Simulation summary

monoclinic Ge3STe2 (010) surface [Cm], 6.1 Å film by GGA-PBE => calculated min. direct gap 0.674 eV
rhombohedral potassium yttrium tetrafluoride (KYF4) [R-3m] by DFT-LDA => calculated min. direct gap 7.320 eV
MgO [Fm-3m], (110) surface, 14.9 Å film by DFT-LDA => calculated min. direct gap 2.029 eV; vs expt.: bulk MgO (NaCl type, Fm-3m): band gap = 8.0 eV
2H-lead diiodide, two-dimensional (2D) nanosheet, 1 layer by HSE06@PBE => calculated min. direct gap 3.589 eV; vs expt.: bulk PbI2 (hexagonal, P-3m1): band gap = 2.3 eV (300 K, direct)
2H-WTe2 [P63/mmc] by HSE06@PBE (remark: doubtful: the step to a band edge, which was taken from another method's bands, may not hold here) => calculated min. direct gap 1.440 eV
monoclinic MgPb3I8 [P2/m], two-dimensional (2D) nanosheet, 2 layers by HSE06@PBE => calculated min. direct gap 3.221 eV
trigonal ZnCd2Se2Te (11-20) surface [P3m1], 4.4 Å film by GLLB-SC => calculated min. direct gap 3.454 eV
CsRbO2 [Imm2], (100) surface, 10.5 Å film by GGA-PBEsol => calculated min. direct gap 0.966 eV